crystal & case & method & remark & result \\
\hline
parallel bilayer of CdI$_2$-type ZnBr$_2$ on ZrS$_2$ in AbC BcA stacking & stacking order: bottom → top, anions: uppercase, in-plane lattices: strained to match & rev-vdW-DF2 with spin-orbit coupling & not checked against measurements & E$_v$(Γ) vs. top-surface vacuum level -6.545 eV; proportion of the valence-band-edge state localised in layer 1 from the bottom 99 %; proportion of the valence-band-edge state localised in layer 2 from the bottom 1 %; CB edge position (M point) vs. top vacuum level -5.392 eV; wavefunction weight on layer 1 from the bottom at the conduction band edge E$_c$ 99 %; wavefunction weight on layer 2 from the bottom at the conduction band edge E$_c$ 1 % \\
antiparallel MgBr$_2$/HfSe$_2$ heterobilayer with AbC AcB stacking (MgBr$_2$ on top) & stacking order: bottom → top, anions: uppercase, in-plane lattices: strained to match & HSE06 on r2SCAN+rVV10 geometries & not checked against measurements & E$_v$(Γ) vs. top-surface vacuum level -6.088 eV; proportion of the valence-band-edge state localised in layer 1 from the bottom 100 %; proportion of the valence-band-edge state localised in layer 2 from the bottom 0.00 %; CB edge position (M point) vs. top vacuum level -4.706 eV; wavefunction weight on layer 1 from the bottom at the conduction band edge E$_c$ 100 %; wavefunction weight on layer 2 from the bottom at the conduction band edge E$_c$ 0.00 % \\
single-layer WS$_2$ on top of polar single-layer α-In$_2$Se$_3$ & √7×√7 on 2×2 cells, rotated by 19°, the polar layer strained to fit, the polar layer's dipole away from WS2, which lies on its sixfold side & rev-vdW-DF2 & not checked against measurements & valence band edge E$_v$ relative to the vacuum above the top surface -5.938 eV; conduction band edge E$_c$ relative to the vacuum level on the upper side -5.671 eV \\
PtSSe(Se-Pt-S)/ZrS$_2$ in AbC AbC stacking, PtSSe on top and its atoms listed from the bottom & stacking order: bottom → top, anions: uppercase, in-plane lattices: strained to match & HSE06 on r2SCAN+rVV10 geometries & not checked against measurements & E$_{VBM}$ relative to the top-surface vacuum level, at k = Γ + 0.41(K − Γ) -6.956 eV; proportion of the valence-band-edge state localised in layer 1 from the bottom 4 %; proportion of the valence-band-edge state localised in layer 2 from the bottom 96 %; CB edge position (M point) vs. top vacuum level -5.941 eV; wavefunction weight on layer 1 from the bottom at the conduction band edge E$_c$ 99 %; wavefunction weight on layer 2 from the bottom at the conduction band edge E$_c$ 1 % \\
a bilayer of H-MoSeTe (Se-Mo-Te from the bottom) on H-MoSeTe (Te-Mo-Se from the bottom) in AbA BaB stacking & sites lettered from the bottom, anions in capitals & DFT-LDA & not checked against measurements & valence band edge E$_v$ relative to the vacuum above the top surface -4.345 eV; conduction band edge E$_c$ relative to the vacuum level on the upper side -3.805 eV \\
a bilayer of GaSe-type GaInS2 (S-Ga-In-S from the bottom) on GaSe-type GaInS2 (S-In-Ga-S from the bottom) in AbbA BaaB stacking & sites lettered from the bottom, anions in capitals & rev-vdW-DF2 & not checked against measurements & valence band edge E$_v$ relative to the vacuum above the top surface -6.460 eV; conduction band edge E$_c$ relative to the vacuum level on the upper side -4.999 eV \\
AbC AcB-stacked antiparallel bilayer ZnI$_2$ of CdI$_2$ type & bottom-up stacking notation, uppercase anions & DFT-LDA & not checked against measurements & valence band edge E$_v$ relative to the vacuum above the top surface -6.023 eV; conduction band edge E$_c$ relative to the vacuum level on the upper side -4.323 eV \\
bilayer of GaSe-type GaInSe2 (Se-Ga-In-Se from the bottom) on ZrSe2 in AbC BaaB stacking & stacking order: bottom → top, anions: uppercase, in-plane lattices: strained to match & DFT-LDA & not checked against measurements & valence band edge E$_v$ relative to the vacuum above the top surface -6.049 eV; conduction band edge E$_c$ relative to the vacuum level on the upper side -5.712 eV \\